Formula; System; Functional; Remark; Site-averaged Mg polar displacement δa [angstrom]; Average b-axis polar displacement of magnesium atoms [angstrom]; Mean polar displacement Δ_Mg along c [angstrom]
rock-salt MgO with 4 Be for Mg in 16 formula units; one quasi-random cell, (001) film clamped to the lattice of NbN, space group P1, pseudocubic axes a ≤ b; GGA-PBEsol; "not checked against measurements; the rock-salt cell is far from its ideal form; includes local shifts around the defects"; 0.050; 0.032; 0.058